DFT results

At the rev-vdW-DF2 level, InBiSe₃ (P3̄m1) (without spin polarization) shows a mass per unit volume of 6.69 g/cm³.
At the DFT (r2SCAN) level, AlIn₃Sr₂ (P3m1) shows a magnetic moment of 0.00 Bohr magnetons per atom.
According to DFT (r2SCAN), the dilute limit of Pt doping in Ti₂CN (P4/mmm) has a dissolution energy of platinum of 3.62 eV, a solution enthalpy ΔH_sol of Pt at the solid solubility limit of 4.61 eV and a V(cell with one Pt solute) − V(pristine cell) of 16.8 Å^3.
According to hybrid DFT (HSE06), BaSn2P2 (R-3m) has a calculated min. direct gap of 0.19 eV.
According to DFT (r2SCAN), chalcopyrite CuInSe2 (I-42d) has a mass per unit volume of 5.69 g/cm³, a ΔE vs. competing phases of -36 meV/atom, a cohesive energy of the solid of 3.40 eV per atom and an electronic DOS g(EF) of 0.00 per eV per atom. Measurements on it find a density of 5.75 g/cm³ and a cohesive energy of 3.239 eV per atom (heat of atomization).
At the DFT (r2SCAN) level, OsTi₁₁B₂₄ (R3̄m) shows a ΔEf of -0.99 eV per atom.
According to DFT (r2SCAN), Hf₃CS₃ (I4₁32) has a rigidity modulus of 88 GPa and an elastic modulus of 210 GPa.
At the DFT (r2SCAN) level, Al₃VZr₂ (R3̄m) shows a bulk elastic modulus of 119 GPa.
According to DFT (r2SCAN), Pd4Cu3Si (I4/mmm) has a ΔEf of -0.33 eV per atom.
At the DD-r2SCANH with spin-orbit coupling level, In₂Mg₂Se₅ (P3̄m1) shows a calculated E_gap of 1.76 eV.
At the DFT (r2SCAN) level, WPt (Fd-3m) shows a rigidity modulus of 101 GPa and an elastic modulus of 273 GPa.
According to hybrid DFT (HSE06), Ti₇ZrCa₈O₂₄ (I4/m) has a magnetic moment of 0.00 Bohr magnetons per atom.
According to r2SCAN+rVV10, the (110) surface of In3AlP4 (P-43m) has an E_surf of 0.91 J/m2.
At the DFT (r2SCAN) level, the GaZr₂N (101̄0) surface (P6₃/mmc) shows an E_surf of 1.57 J/m2.
According to DFT (r2SCAN), the (001) surface of Ti4MnRu3 (P4/mmm) (slab: large) has a chlorine adsorption energy calculated with the r²SCAN functional of -2.83 eV, a r²SCAN adsorption energy of OH of -2.19 eV and a ΔE(Cl*) − ΔE(OH*) computed with r2SCAN of -0.641 eV.
According to DFT (r2SCAN), a dilute Cu solute in Ta2PtBe2 (P4/mbm) has a dissolution energy of copper of 0.19 eV, a solution enthalpy ΔH_sol of Cu at the solid solubility limit of 0.29 eV, a V(cell with one Cu solute) − V(pristine cell) of -2.4 Å^3 and an excess of the dissolution enthalpy at saturation over its element-referenced value of 0.10 eV.